Calculated properties

r²SCAN+rVV10 predicts that one N2 molecule in non-crystalline SiO2 of normal mass density from a bond-switching simulation (static geometry at the minimum-energy site of one simulation cell, centre 3.06 Å from the closest atom of the guest-free glass, closest contact N···O = 2.94 Å) (remark: the glass is a bond-switching model) has a Bader charge of the molecule of -0.02 e, a bond length in the molecule of 1.112 Å, a largest displacement of an atom of the glass of 0.08 Å and a strain energy of the glass of 0.01 eV.

r²SCAN+rVV10 predicts that one H2 molecule in porous organosilicate glass (SiCOH) with a CH3:Si ratio of 2:3 (Si27C18O45H54 model) (static geometry at the minimum-energy site of one simulation cell, centre 3.03 Å from the closest atom of the guest-free glass, closest contact H···O = 2.82 Å) (remark: the glass is a bond-switching model) has a Bader charge of the molecule of 0.00 e, a bond length in the molecule of 0.745 Å, a largest displacement of an atom of the glass of 0.07 Å and a strain energy of the glass of 0.00 eV.